First-principles data

Ge [Fd-3m, No. 227], ordered alloy with silicon at a site fraction x = 1/32 on the germanium sublattice, Ge31Si (I-43m), uncharged cell; r²SCAN (remark: good to about 1 Å³); volume change per Si atom relative to the pure host: -3.9 Å³
non-crystalline MgSiO3, one H2O molecule, most favorable site in one cell, center to nearest glass atom 2.52 Å before insertion, shortest contact after insertion 1.73 Å for H–O; r2SCAN+rVV10 (remark: not checked against measurements; a learned potential made the glass; for the intact gas, which may also react with the glass); insertion energy (from the gas phase, negative when bound): -1.45 eV; ZPE term in the dissolution energy: 0.13 eV